Formula & Space group & Case & Functional & Remark & Result \\
\hline
AlAu2Mn & P4/mmm, No. 123 & - & HSE06 & not the ground state & density of states within about 0.4 eV of the Fermi level 0.267 states/eV per atom; spin polarisation near the Fermi level -20.74 %; largest spin moment on one atom 4.433 μB \\
AlIn6Mg5 & Immm, No. 71 & - & LDA & - & density of states within about 0.4 eV of the Fermi level 0.399 states/eV per atom \\
Pd2Au3AgIn3 & P-62m & neutral Au vacancy, 27-atom cell & PBEsol & - & density of states within about 0.4 eV of the Fermi level 0.367 states/eV per atom \\
Ru3BiO6 & R3, No. 146 & Pb at the Ru position (site 2 of 3), 1 in every 9 substituted & HSE06 & - & density of states within about 0.4 eV of the Fermi level 0.351 states/eV per atom \\
AuTi4C2As & P-6m2, No. 187 & - & LDA & - & density of states within about 0.4 eV of the Fermi level 0.674 states/eV per atom \\
Ti3Zr3GeSi2 & P-62m, No. 189 & - & HSE06 & - & density of states within about 0.4 eV of the Fermi level 0.432 states/eV per atom \\
Pt6CrY & P4/mmm, No. 123 & neutral Y on the Pt site (next to 8 Pt and 4 Y), 32-atom simulation cell & HSE06 & doubtful: the cells may be in different spin or electronic states, so their differences needn't come from the stated change & density of states within about 0.4 eV of the Fermi level 0.481 states/eV per atom; spin polarisation near the Fermi level 18.47 %; net spin moment of the cell 12.31 μB \\
La2Ga2Sn & P4/mbm & neutral La-on-Ga antisite, 30-atom cell & HSE03 & - & density of states within about 0.4 eV of the Fermi level 0.526 states/eV per atom \\
GaZn3Hf2 & Fmmm, No. 69 & Mg at the Zn position (site 2 of 2), 1 in every 18 substituted & r²SCAN+SOC & - & density of states within about 0.4 eV of the Fermi level 0.408 states/eV per atom \\
Zr4LaSe8 & R-3m, No. 166 & Br at the Se position (3-fold site), 1 in every 16 substituted & vdW-DF-cx & - & density of states within about 0.4 eV of the Fermi level 0.499 states/eV per atom \\
Al5PtCo2Ir2 & P-1, No. 2 & - & r2SCAN & - & density of states within about 0.4 eV of the Fermi level 0.352 states/eV per atom \\
Pt6Mg2B & Fm-3m, No. 225 & - & LAK & - & density of states within about 0.4 eV of the Fermi level 0.481 states/eV per atom \\